alpha-quartz SiO2 in P3221, interstitial Fe, charge +1, spin 3/2, about C2 symmetry, nucleus: O with 2 Si at 1.65 Å and 1 Fe at 2.11 Å, 2.11 Å from the atom with the most spin, mean of 2 alike by DD-PBE0 on HSE06 geometries => a_iso(¹⁷O) -6.18 MHz, ¹⁷O anisotropic HFCC A_aniso (A∥ = A_iso + 2A_aniso) -1.18 MHz, eQV_zz/h at the ¹⁷O nucleus -5.15 MHz, net unpaired spin inside the atomic Voronoi polyhedron 0.026 electrons
alpha-Al₂O₃, Cl-vacancy pair (Cl_O–v_O), charge 0, spin 1/2, about C1 symmetry, nucleus: O with 4 Al at 1.82 to 2.04 Å, 3.31 Å from the atom with the most spin by r2SCAN on HSE06 geometries (remark: in a test radical the isotropic part was over 25% off the all-electron value) => a_iso(¹⁷O) -50.8 MHz, ¹⁷O anisotropic HFCC A_aniso (A∥ = A_iso + 2A_aniso) -5.18 MHz
monoclinic HfO2 in P21/c, Ni on Hf's site, charge +1, spin 1/2, about C1 symmetry, nucleus: O with 1 Ni at 1.85 Å and 2 Hf at 2.10 to 2.14 Å, 2.55 Å from the atom with the most spin by DD-PBE0 on HSE06 geometries (remark: a lower, rearranged state exists; the ground state is unsure) => a_iso(¹⁷O) -8.32 MHz, ¹⁷O anisotropic HFCC A_aniso (A∥ = A_iso + 2A_aniso) -7.72 MHz, eQV_zz/h at the ¹⁷O nucleus -8.24 MHz, net unpaired spin inside the atomic Voronoi polyhedron 0.038 electrons
monoclinic InGaZnO₄ in P2/m, P substitutional on O, Ga and Zn ordered in rows, charge 0, spin 1/2, on the O site with 2 Ga and 2 Zn at a mean 2.03 Å, about Cs symmetry, nucleus: O with 1 Ga at 1.84 Å and 2 Zn at 1.95 to 1.98 Å, 2.87 Å from the atom with the most spin, mean of 2 alike by PBEsol on HSE06 geometries (remark: this charge is never the stable one) => a_iso(¹⁷O) -45.1 MHz, ¹⁷O anisotropic HFCC A_aniso (A∥ = A_iso + 2A_aniso) -12.7 MHz, eQV_zz/h at the ¹⁷O nucleus 4.63 MHz, net unpaired spin inside the atomic Voronoi polyhedron 0.083 electrons
bixbyite In2O3 in Ia-3, Ti on In's site next to a vacancy of In, charge -1, spin 1/2, on the In site with 6 O at a mean 2.18 Å and the In site with 6 O at a mean 2.19 Å, about C1 symmetry, nucleus: O with 4 In at 2.17 to 2.25 Å, 2.72 Å from the atom with the most spin by PBEsol on HSE06 geometries (remark: this charge is never the stable one) => a_iso(¹⁷O) -0.49 MHz, ¹⁷O anisotropic HFCC A_aniso (A∥ = A_iso + 2A_aniso) -10.4 MHz, eQV_zz/h at the ¹⁷O nucleus 1.67 MHz, net unpaired spin inside the atomic Voronoi polyhedron 0.062 electrons
monoclinic Ga₂O₃, Fe-H pair (Fe_Ga–Hᵢ), charge +1, spin 5/2, on the Ga site with 6 O at a mean 2.00 Å, about Cs symmetry, nucleus: O with 2 Ga at 1.84 to 1.96 Å and 1 Fe at 1.92 Å, 1.92 Å from the atom with the most spin, mean of 2 alike by DD-PBE0 on HSE06 geometries => a_iso(¹⁷O) -13.7 MHz, ¹⁷O anisotropic HFCC A_aniso (A∥ = A_iso + 2A_aniso) -2.20 MHz, eQV_zz/h at the ¹⁷O nucleus 4.11 MHz, net unpaired spin inside the atomic Voronoi polyhedron 0.155 electrons
rutile GeO₂, N-vacancy pair (N_O–v_O), charge +2, spin 1/2, about C2v symmetry, nucleus: O with 3 Ge at 1.76 to 1.90 Å, 2.99 Å from the atom with the most spin, mean of 2 alike by DD-PBE0 on HSE06 geometries => a_iso(¹⁷O) 0.96 MHz, ¹⁷O anisotropic HFCC A_aniso (A∥ = A_iso + 2A_aniso) -0.14 MHz, eQV_zz/h at the ¹⁷O nucleus 7.76 MHz, net unpaired spin inside the atomic Voronoi polyhedron -0.002 electrons
monoclinic HfZrO₄ in Pc, H-H pair (Hᵢ–Hᵢ), polar orthorhombic phase, Hf and Zr in alternate (001) planes, charge -1, spin 1/2, about C1 symmetry, nucleus: O with 1 H at 2.13 Å, 2 Hf at 2.13 to 2.20 Å and 2 Zr at 2.13 to 2.33 Å, 4.6 Å from the atom with the most spin by r2SCAN on HSE06 geometries (remark: this charge is never the stable one; in a test radical the isotropic part was over 25% off the all-electron value) => a_iso(¹⁷O) -18.6 MHz, ¹⁷O anisotropic HFCC A_aniso (A∥ = A_iso + 2A_aniso) -5.65 MHz
ZnO, F-vacancy pair (F_O–v_Zn), charge +1, spin 1, about Cs symmetry, nucleus: O with 3 Zn at 2.00 to 2.02 Å, with the most spin, mean of 2 alike by PBEsol on HSE06 geometries => a_iso(¹⁷O) -8.38 MHz, ¹⁷O anisotropic HFCC A_aniso (A∥ = A_iso + 2A_aniso) -27.5 MHz, eQV_zz/h at the ¹⁷O nucleus -2.73 MHz, net unpaired spin inside the atomic Voronoi polyhedron 0.414 electrons
hafnon (HfSiO₄), N substitutional on O, charge +3, spin 1, about C1 symmetry, nucleus: O with 1 Si at 1.63 Å and 2 Hf at 2.10 to 2.26 Å, 2.88 Å from the atom with the most spin by r2SCAN on HSE06 geometries (remark: this charge is never the stable one; a lower, rearranged state exists; in a test radical the isotropic part was over 25% off the all-electron value) => a_iso(¹⁷O) -1.98 MHz, ¹⁷O anisotropic HFCC A_aniso (A∥ = A_iso + 2A_aniso) -1.21 MHz
monoclinic ZrO₂ in P2₁/c, Cu substitutional on Zr, charge +1, spin 1, about C1 symmetry, nucleus: O with 2 Zr at 2.07 to 2.10 Å and 1 O at 2.30 Å, 2.72 Å from the atom with the most spin by DD-PBE0 on HSE06 geometries (remark: a lower, rearranged state exists) => a_iso(¹⁷O) -20.8 MHz, ¹⁷O anisotropic HFCC A_aniso (A∥ = A_iso + 2A_aniso) -56.1 MHz, eQV_zz/h at the ¹⁷O nucleus -12.0 MHz, net unpaired spin inside the atomic Voronoi polyhedron 0.729 electrons
C-type Y₂O₃, missing Y atom, charge +1, spin 1, on the Y site with 6 O at a mean 2.28 Å, about C1 symmetry, nucleus: O with 1 O at 1.32 Å and 2 Y at 2.58 to 2.62 Å, 3.84 Å from the atom with the most spin, mean of 2 alike by r2SCAN on HSE06 geometries (remark: the state is in doubt; in a test radical the isotropic part was over 25% off the all-electron value) => a_iso(¹⁷O) -34.4 MHz, ¹⁷O anisotropic HFCC A_aniso (A∥ = A_iso + 2A_aniso) -41.0 MHz
rutile SnO₂, N substitutional on O, charge 0, spin 1/2, about C2v symmetry, nucleus: O with 3 Sn at 2.04 to 2.08 Å, 2.66 Å from the atom with the most spin by r2SCAN on HSE06 geometries (remark: in a test radical the isotropic part was over 25% off the all-electron value) => a_iso(¹⁷O) 5.82 MHz, ¹⁷O anisotropic HFCC A_aniso (A∥ = A_iso + 2A_aniso) -1.46 MHz
anatase TiO₂, Cu substitutional on Ti, charge -2, spin 1/2, about C2v symmetry, nucleus: O with 2 Ti at 1.85 to 1.92 Å and 1 Cu at 1.98 Å, 1.98 Å from the atom with the most spin, mean of 2 alike by PBEsol on HSE06 geometries => a_iso(¹⁷O) -38.4 MHz, ¹⁷O anisotropic HFCC A_aniso (A∥ = A_iso + 2A_aniso) -9.81 MHz, eQV_zz/h at the ¹⁷O nucleus -2.32 MHz, net unpaired spin inside the atomic Voronoi polyhedron 0.061 electrons